DFT results

HSE06 gives a neutral B interstitial in La2Pd6Zn (space group P-3m1) (27-atom cell, from the pure elements) (remark: doubtful: it includes the strain energy of another functional's geometry) a defect formation energy of 1.35 eV.